sinoite (disilicon dinitride oxide), vacancy-C pair (V_{O}–C_{N}), charge 0, spin 1/2, about C1 symmetry, nucleus: Si with 1 O at 1.63 Å and 3 N at 1.71 to 1.73 Å, 4.43 Å from the atom with the most spin; PBEsol on HSE06 geometries (remark: the isotropic part lacks core polarization); isotropic ²⁹Si hyperfine parameter A_iso: -7.30 MHz; axial spin-dipolar term b of the ²⁹Si A-tensor (A∥ = a_iso + 2b): -0.70 MHz
Si(100)-(2×1) slab fully H-capped at the dimers, one H per dimer atom, etch step (*Ge)(*Si)(*SiH)SiH + H2O2(g) → (*Ge)(*SiH)SiH(OH) + *Si(OH) (H2O2 breaking the Si-Si back bond; Ge in place of one of the site's Si neighbours), 1.18 nm² cell; HSE06-D3(BJ)//r2SCAN+rVV10 (remark: not checked against measurements); E_ads of the reactant prior to reaction (more negative = stronger binding): -0.27 eV; product energy with respect to the separated reactants: -4.02 eV
amorphous Al2O3 with 7.2 OH/nm², reaction O-H* + AlMe2(OiPr) → O-AlMe2* + iPrOH (AlMe2(OiPr) = isopropoxodimethylaluminium) at a full inhibitor layer of aniline (bound by aniline + OH* → C6H6N* + H2O; 4.5 per nm²), less one molecule per cell,, 1.11 nm² cell, gas at 10 Pa; transition-state theory on r2SCAN+rVV10 (remark: not checked against measurements; an unconfirmed saddle; one patch of a glass that a learned potential made; the slab has a lower form; with estimated vibrations); log₁₀ of the Arrhenius prefactor for the surface reaction starting from the adsorbed state, in s⁻¹, at 250 °C: 13.1; log10 k_fwd (k_fwd in s⁻¹, adsorbed reactant) at 250 °C: 5.5
neutral Cu atom interacting with a neutral Sb atom in vacuum, lowest electronic state found, spin-unrestricted; scalar-relativistic r2SCAN; 2M_S at R = 0.8 Å: 0.00; 2M_S at R = 0.9 Å: 0.00; 2M_S at R = 1 Å: 0.00; 2M_S at R = 1.1 Å: 2; 2M_S at R = 1.2 Å: 2; 2M_S at R = 1.3 Å: 2